With r2SCAN+rVV10//rev-vdW-DF2, we obtain for Al(C2H5)Br adsorbed on Al-terminated D023-ZrAl3(110) (remark: the same calculation in rev-vdW-DF2 missed its lab check) a formation energy relative to Al(s), HBr(g), CH4(g) and H2(g) of -0.92 eV. Calculations on an O vacancy near the interface of a HfO2 and SiO2 bilayer on Si(001), HfO2 outermost (0.4 Å into the amorphous SiO2 from interface 3, the second interface of SiO2 with HfO2, at a site bonded to 2 Hf + 1 Si, Fermi level at the VBM of Si, against O2 molecules) with r2SCAN (remark: one site in one model; not checked against measurements) yield a formation energy of the +1 charge state of 7.31 eV and a formation energy of the 0 charge state of 5.68 eV. With RPBE//rev-vdW-DF2, we obtain for CH2CH2OH adsorbate on Ir(111) with a preadsorbed Me-amd density of 2.5 nm⁻² (1.61 nm² cell, Me-amd: N,N'-dimethylacetamidinate) (remark: the same calculation in rev-vdW-DF2 missed its lab check on clean surfaces) a formation energy E_f with respect to gaseous CH4, H2O and H2 of 3.25 eV. With r2SCAN+rVV10, we obtain for S_O near the amorphous Al2O3/MoS2 monolayer heterointerface (3.6 Å into the amorphous Al2O3 from interface 1, at a site bonded to 3 Al, Fermi level at the VBM of monolayer MoS2, against orthorhombic S8 and O2 molecules) (remark: one site in one model; includes a wider rearrangement of the stack; not converged with the cell's size; not checked against measurements) a formation energy of the +2 charge state of 3.24 eV. Calculations on interstitial O near the Al2O3/Al0.25Ga0.75N(0001) interface (5.9 Å into the Al0.25Ga0.75N from interface 1, the Ga face, (0001), of Al0.25Ga0.75N against Al2O3, bonded to 1 Al + 3 Ga at charge +2, bonded to 1 Al + 2 Ga at charge -2, Fermi level at the VBM of Al0.25Ga0.75N, against O2 molecules) with r2SCAN (remark: one site in one model; its depth differs with its charge; not checked against measurements) yield a formation energy of the -2 charge state of 5.98 eV. With HSE06, we obtain for Ti on Ga's site near the interface of amorphous HfO2 on amorphous InGa3Zn2O8 (0.5 Å into the amorphous InGa3Zn2O8 from interface 2, at a site bonded to 4 O, Fermi level at the VBM of amorphous InGa3Zn2O8, against hcp Ti and α-Ga) (remark: one site in one model; includes a wider rearrangement of the stack; not converged with the cell's size; a hybrid's energy for a metal is a doubtful reference; not checked against measurements) a formation energy of the +1 charge state of -5.97 eV and a formation energy of the 0 charge state of -2.26 eV. With optB88-vdW//rev-vdW-DF2, we obtain for SiHCl2 at Si-terminated WSi2(112) (tetragonal polymorph) precovered by 4.8 CH3 per nm² (A = 1.24 nm²) (remark: the same calculation in rev-vdW-DF2 missed its lab check on clean surfaces; the surface itself rearranges; the layer rearranges into a higher form than its reference, and a lower one may exist) a formation energy E_f with respect to gaseous HCl, SiH4 and H2 of -1.95 eV. With optB88-vdW//rev-vdW-DF2, we obtain for CH3CCHCCH3 adsorbed on Al/Cu-terminated θ-CuAl2(101) (remark: the same calculation in rev-vdW-DF2 missed its lab check; the surface itself rearranges) a formation energy referenced to gas-phase CH4 and H2 of 4.78 eV. With r2SCAN, we obtain for interstitial H near the Al2O3/In0.5Ga0.5As(110) interface (6.0 Å into the amorphous Al2O3 from interface 2, the lower (110) face of In0.5Ga0.5As against Al2O3, bonded to 1 O at charge +1, bonded to 2 Al at charge -1, Fermi level at the VBM of In0.5Ga0.5As, against H2 molecules) (remark: one site in one model; not checked against measurements) a formation energy of the +1 charge state of 0.41 eV. Calculations on interstitial H near the interface of SiO2 on GaN(1-100) (2.1 Å into the amorphous SiO2 from interface 1, bonded to 1 O at charge +1, bonded to 1 Ga at charge -1, Fermi level at the VBM of GaN, against H2 molecules) with HISS (remark: one site in one model; not checked against measurements) yield a formation energy of the +1 charge state of -2.79 eV. With optB88-vdW//rev-vdW-DF2, we obtain for HCO adsorbed on I-precovered Mo(321) with 5.4 I atoms per nm² (A = 1.11 nm²) (remark: the same calculation in rev-vdW-DF2 missed its lab check on clean surfaces) a formation energy E_f with respect to gaseous CH4, H2O and H2 of 1.02 eV and a change in adsorption energy relative to the clean surface (positive = weaker binding) of 0.87 eV. Calculations on interstitial H near the interface of HfO2 on Si(001) (0.1 Å into the amorphous HfO2 from interface 2, the lower (001) face of Si against HfO2, bonded to 1 O at charge +1, bonded to 1 H at charge -1, Fermi level at the VBM of Si, against H2 molecules) with HISS (remark: one site in one model; its rebonding leaves an atom further out short of a bond; not checked against measurements) yield a formation energy of the 0 charge state of 0.79 eV. With r2SCAN, we obtain for an Al vacancy near the interface of Si3N4 on polar Al0.25Ga0.75N surfaces (3.9 Å into the Al0.25Ga0.75N from interface 2, the N face, (000-1), of Al0.25Ga0.75N against Si3N4, at a site bonded to 4 N, Fermi level at the VBM of Al0.25Ga0.75N, against fcc Al) (remark: one site in one model; the defect moves or rebonds away from this site; not converged with the cell's size; not checked against measurements) a formation energy of the -3 charge state of 13.79 eV. Calculations on W_Hf near the amorphous HfO2/WS2 monolayer heterointerface (2.8 Å into the amorphous HfO2 from interface 1, at a site bonded to 6 O, Fermi level at the VBM of monolayer WS2, against bcc W and hcp Hf) with HISS (remark: one site in one model; not converged with the cell's size; a hybrid's energy for a metal is a doubtful reference; not checked against measurements) yield a formation energy of the +2 charge state of 1.66 eV, a formation energy of the +1 charge state of 3.52 eV and a formation energy of the 0 charge state of 6.69 eV. With r2SCAN, we obtain for V_OH defect (one H inside an O vacancy) in a-In-W-Zn-O with In:W:Zn = 3:1:2 (averaged over sites, Fermi level at EC, chemical potentials from ½O2 and ½H2) (remark: a learned potential made the glass; not checked against measurements; single trapped electrons weren't searched, and may be lower in hybrids; at some sites another trap is over 1 eV lower) an energy required to form the defect in charge state -1 of 4.00 eV. Calculations on B adatom on Rh(211) precovered with 10.3 B atoms per nm² (A = 1.07 nm²) with rev-vdW-DF2 (remark: this method missed its lab check on clean surfaces) yield a formation energy referenced to gas-phase BH3 and H2 of -1.31 eV and a change in adsorption energy relative to the clean surface (positive = weaker binding) of 0.82 eV. With rev-vdW-DF2, we obtain for SiCl adsorbed on N-precovered (3.9 nm⁻²) Si-terminated NbSi2(10-12) (A = 1.53 nm²) (remark: this method missed its lab check on clean surfaces; the surface itself rearranges; the layer has a lower arrangement that the search missed; the search may have missed a lower arrangement of the layer) a formation energy E_f with respect to gaseous SiH4, HCl and H2 of -1.45 eV and a change in adsorption energy relative to the clean surface (positive = weaker binding) of 0.22 eV. With optB88-vdW//rev-vdW-DF2, we obtain for CH2C(CH)CH2 adsorbed on Al/Ru-terminated RuAl(110) (remark: the same calculation in rev-vdW-DF2 missed its lab check) a formation energy referenced to gas-phase CH4 and H2 of 3.49 eV. Calculations on N_C near the interface of SiO2 with the polar (0001) and (000-1) faces of 4H-SiC (1.5 Å into the 4H-SiC from interface 1, the Si face, (0001), of 4H-SiC against SiO2, at a site bonded to 4 Si, Fermi level at the VBM of 4H-SiC, against N2 molecules and graphite) with r2SCAN (remark: one site in one model; not checked against measurements) yield a formation energy of the +1 charge state of -2.15 eV. Calculations on interstitial hydrogen near the interface between HfO2 and Ge(001) (3.9 Å into the Ge from interface 1, the upper (001) face of Ge against HfO2, bonded to 1 Ge at charge +1, bonded to 1 Ge at charge -1, Fermi level at the VBM of Ge, against H2 molecules) with HISS (remark: one site in one model; not checked against measurements) yield a formation energy of the 0 charge state of 1.48 eV. Calculations on adsorbed Al(CH3)2 on an Al3Sc(111) surface terminated by aluminum and scandium and already carrying 2.5 acetylacetonate ligands per square nanometer (2.03 nm² cell, acac: acetylacetonate) with r2SCAN+rVV10//rev-vdW-DF2 (remark: the same calculation in rev-vdW-DF2 missed its lab check on clean surfaces) yield a ΔEf (vs. Al(s), CH4(g), H2(g)) of 0.23 eV. Calculations on Al(CH3)2 adsorbed on Al/Co-terminated CoAl(110) precovered with 6.6 CO per nm² (0.91 nm² cell) with optB88-vdW//rev-vdW-DF2 (remark: the same calculation in rev-vdW-DF2 missed its lab check on clean surfaces) yield a ΔEf (vs. Al(s), CH4(g), H2(g)) of -0.39 eV. Calculations on the iron interstitial (Fe_i) in the vicinity of the Si(001)–SiO2 interface (structural model 2) (1.5 Å into the Si from interface 1, bonded to 4 O at charge +2, bonded to 6 Si at charge -2, Fermi level at the VBM of Si, against bcc Fe) with HSE06 (remark: one site in one model; includes a wider rearrangement of the stack; the defect moves or rebonds away from this site; a charge may be bound only by the small cell; a hybrid's energy for a metal is a doubtful reference; not checked against measurements) yield a formation energy of the +1 charge state of 1.04 eV. With r2SCAN+rVV10//rev-vdW-DF2, we obtain for SiH2CH3 adsorbed on Ni/Si-terminated NiSi(111) precovered with 1.9 (EtCp) per nm² (1.54 nm² cell) (remark: the same calculation in rev-vdW-DF2 missed its lab check on clean surfaces) a formation energy E_f with respect to gaseous CH4, SiH4 and H2 of -0.75 eV.